First-principles data

formula; symmetry; lab value; theory; formation energy per atom [eV/atom]
ZrTiCSb; P-3m1; -; r²SCAN; -0.8
PbNa2KF8; P2/m; -; r²SCAN; -2.4
C16H17NO4; P2_1; -; r²SCAN+rVV10; -0.3
Fe4Mo; I4/m; -; r²SCAN; 0.1
U3ZnRb2S8; R3m; -; r²SCAN+rVV10; -1.6
C4H8Cl4NOP; P21/c; -; r²SCAN+rVV10; -0.5
AuCu4Ca2As3; P-4m2; -; r²SCAN; -0.5
AlLa6Si2; Immm; -; r²SCAN; -0.5
Zr2RhGa2; C2/m; -; r²SCAN; -0.8
Ga4Mg2La3; C2/m; -; r²SCAN; -0.6
Fe2LaC3; Cmcm; -; r²SCAN; 0.0
Pt2PdSc3; P-3m1; -; r²SCAN; -1.2
Al2Zn17; R-3m; -; r²SCAN; 0.1
CuO5Se; P2_12_12_1; -; r²SCAN; -0.5
C22H13IO2; P-1; -; r²SCAN+rVV10; 0.0
Pb3Y; Pm-3m; formation enthalpy -112.1 kJ/mol (direct isoperibol calorimetry); r²SCAN; -0.4